Simulation summary

compound, case, method, mean bond length of Zn (inside a domain) [Å], mean bond length of Zn (at the wall) [Å], mean bond length of Zn (at the moving wall's transition state) [Å]
180° domain boundary on (112̄0) in wurtzite ZnO, "{11-20} inversion domain boundary, biaxially strained by -1% in the plane normal to [0001]", r²SCAN+rVV10, 1.960, 1.958, 1.953